Simulation summary

compound & space group & method & result \\
\hline
MgB2GeN4 & I-42m & PET-MAD-S 1.6 (machine-learned potential) & C44 165.4 GPa; Poisson's ratio (Voigt–Reuss–Hill average) 0.256; longitudinal sound velocity v_l (polycrystalline) 10.23 km s⁻¹; polycrystalline shear wave velocity 5.854 km s⁻¹; Debye temperature (elastic) 950.3 K \\
NbWAu8 & P4/m & MACE-MPA-0 (machine-learned potential) & C44 47.80 GPa; Poisson's ratio (Voigt–Reuss–Hill average) 0.392; longitudinal sound velocity v_l (polycrystalline) 3.477 km s⁻¹; polycrystalline shear wave velocity 1.465 km s⁻¹; Debye temperature (elastic) 189.9 K \\
PtInPb & P4/nmm & PET-OMat-S (machine-learned potential) & C44 15.15 GPa; Poisson's ratio (Voigt–Reuss–Hill average) 0.378; longitudinal sound velocity v_l (polycrystalline) 2.873 km s⁻¹; polycrystalline shear wave velocity 1.272 km s⁻¹; Debye temperature (elastic) 147.0 K \\
Fe5Pt3 & I-4m2 & MACE-MPA-0 (machine-learned potential) & C44 98.66 GPa; Poisson's ratio (Voigt–Reuss–Hill average) 0.351 \\
Hf4CO2N & P4/mmm & MACE-MPA-0 (machine-learned potential) & C44 60.65 GPa; Poisson's ratio (Voigt–Reuss–Hill average) 0.333; longitudinal sound velocity v_l (polycrystalline) 5.330 km s⁻¹; polycrystalline shear wave velocity 2.665 km s⁻¹; Debye temperature (elastic) 390.2 K \\
FePd & R-3m & EAM (force field) & C44 46.02 GPa; Poisson's ratio (Voigt–Reuss–Hill average) 0.361; longitudinal sound velocity v_l (polycrystalline) 4.888 km s⁻¹; polycrystalline shear wave velocity 2.282 km s⁻¹; Debye temperature (elastic) 323.1 K \\
MgLaNi2Bi2 & P-3m1 & PET-OMat-S (machine-learned potential) & C44 21.25 GPa; Poisson's ratio (Voigt–Reuss–Hill average) 0.342; longitudinal sound velocity v_l (polycrystalline) 3.455 km s⁻¹; polycrystalline shear wave velocity 1.692 km s⁻¹; Debye temperature (elastic) 202.4 K \\
WRhNi2 & P4/mmm & PET-OMat-S (machine-learned potential) & C44 118.5 GPa; Poisson's ratio (Voigt–Reuss–Hill average) 0.354; longitudinal sound velocity v_l (polycrystalline) 5.085 km s⁻¹; polycrystalline shear wave velocity 2.419 km s⁻¹; Debye temperature (elastic) 345.9 K \\